Simulation summary

Task: estimate the r²SCAN+D3(BJ) result for triclinic C$_{17}$H$_{22}$B$_{10}$ (P$\bar{1}$) (under 0.5 GPa) (remark: without LO-TO splitting).
Answer: maximum zone-center phonon frequency (no LO-TO splitting) 3225 1/cm

Q: What does HSEsol+SOC give for tetragonal Lu$_{5}$Ru$_{4}$In (P4/mmm)?
A: The electronic density of states near the Fermi level (within about 0.2 eV) is 0.425 states/eV per atom.